{"formula": "MgCe", "sg": "Pm-3m", "case": "neutral vacant Mg site (Va_{Mg}), 32-atom cell, Ce-rich", "xc": "DFT-PBEsol", "E_form [eV]": 1.6}